Calculated properties

## zinc-blende Sn₀.₅Ge₀.₅, pressurized to 6 GPa
r2SCAN meta-GGA results
calculated band-gap energy: 0.29 eV

## ordered CdSe₀.₅Te₀.₅ (space group R3̄m)
PET-MAD-S 1.6 (machine-learned potential) results
volume: 25.5 Å³ per atom

## ordered Zr₀.₄Ti₀.₆N (space group C2/m), -0.75% (001) biaxial strain
DFT-LDA results
electronic DOS in a window of about ±0.2 eV centered on the Fermi energy: 0.377 states/eV per atom
energy difference ΔE with respect to the unstrained lattice: 2.168 meV per atom
mean in-plane normal stress in the tension-positive convention: -4.678 GPa

## InAlN2 (space group P3m1)
DFT (PBEsol) results
remark: doubtful: it includes the strain energy of another functional's geometry
energy per atom referenced to the P6̄m2 structure: -247.8 meV per atom

## Cu3Au-type NiPt₃, +0.5% (001) biaxial strain
MEAM (force field) results
energy difference ΔE with respect to the unstrained lattice: 0.606 meV per atom
mean in-plane normal stress in the tension-positive convention: 1.362 GPa

## ordered InCl₀.₅Br₀.₅, isolated sheet, biaxial in-plane strain ε = +2%
GLLB-SC results
orientationally averaged effective hole mass (harmonic average): 0.626 m_e

## Hg₆Mo (space group Fm3̄m)
DFT (PBEsol) results
remark: doubtful
electronic DOS in a window of about ±0.2 eV centered on the Fermi energy: 0.384 states/eV per atom

## MgSO4 (space group Cmcm)
mBJ results
effective mass of electrons: 0.57 m_e

## CdCrTe₂ (space group R3m)
PET-OMat-S (machine-learned potential) results
ΔE_f: -0.14 eV per atom

## C₆Si₅Sn (space group P31m)
DFT (PBE) results
B_0: 196 GPa

## S₅SeSn₂Zr (space group P3m1)
PBE+D3(BJ) results
ΔE_f: -0.90 eV per atom

## AsBaISr (space group R3m)
GLLB-SC results
remark: doubtful
orientationally averaged effective hole mass (harmonic average): 0.903 m_e